Computed values

Crystal	Symmetry	System	Functional	Remark	Result
HfSeS/antimonene vdW heterojunction	-	-	r2SCAN+rVV10 with HSE06 band edges	this method failed a lab check: barrier for holes	VBM of the bottom layer relative to the top layer 1.13 eV
InGaN₂(010) (Pmc2₁) [wurtzite (10-10)] covered by Pd₄Se(100) (P4̄2₁c), coincidence cell 2	-	-	r2SCAN+rVV10	-	d_min (film–substrate) 2.04 Å; interface dipole -0.0239 eV
amorphous ZrO₂ with a Ta₃In metal gate	-	-	r2SCAN	a learned potential made the glass; this method failed a lab check: effective work function on HfO₂	metal gate effective work function 3.95 eV
Cmme Pb2OClF(111) on Immm K2PtS2(011)	-	-	r2SCAN+rVV10	-	work of separation per unit area 0.494 J/m²; d_min (film–substrate) 2.58 Å; interface dipole 0.590 eV
BaMg₂As₂(0001) (P3̄m1)/SrTiO₃(110) (Pm3̄m) heterojunction	-	-	r2SCAN+rVV10 with HSE06 band edges	-	VBM of the film relative to the substrate 3.02 eV; CBM of the film relative to the substrate 1.26 eV
Rb₂SnCl₆(111) (Fm3̄m) covered by Ba₂OTe(001) (P4/nmm), coincidence cell 2	-	-	r2SCAN+rVV10	-	work of separation per unit area 0.248 J/m²; d_min (film–substrate) 3.42 Å; interface dipole -0.0512 eV
Aem2 Ta3S2(010) on Pnma GeSe(001)	-	-	r2SCAN+rVV10 with HSE06 band edges	this method failed a lab check: a barrier's change between two metals on one substrate	barrier height Φ_Bn 1.05 eV; barrier height Φ_Bp 0.277 eV
TiAlN₂(110) (P4/mmm) [rock salt (100)] covered by TiN(100) (Fm3̄m), coincidence cell 2	-	-	r2SCAN+rVV10	-	work of separation per unit area 3.47 J/m²; d_min (film–substrate) 1.98 Å; interfacial contact potential 0.334 eV
HfO₂(110) (Fm3̄m) covered by GaSb(110) (F4̄3m)	-	-	r2SCAN+rVV10	-	work of separation per unit area 0.975 J/m²; d_min (film–substrate) 1.82 Å; interface dipole 1.40 eV
FeGa₄	Im3̄m	double counting: fixed, kelvin: 600	r2SCAN+DMFT at 600 K with a fixed double counting	-	share of the density of states projected onto magnetic ions at the poorer gap edge in dynamical mean-field theory (0 if there is no gap or a wide band sets it) 0.00 %
Cu₂CdSnS₄(001) (I4̄2m)/AlP(100) (F4̄3m) heterojunction	-	-	r2SCAN+rVV10 with HSE06 band edges	-	VBM of the film relative to the substrate -0.706 eV; CBM of the film relative to the substrate -1.90 eV
CdSe(112̄0) (P6₃mc) covered by C(110) (Fd3̄m)	-	-	r2SCAN+rVV10	-	d_min (film–substrate) 2.01 Å